{"formula": "hexagonal Al3Ni2Tb", "sg": "P6/mmm, hexagonal", "xc": "DFT-r2SCAN", "resistivity at 300 K of a square wire 8 nm wide in r2SCAN [μΩ cm]": 18.7}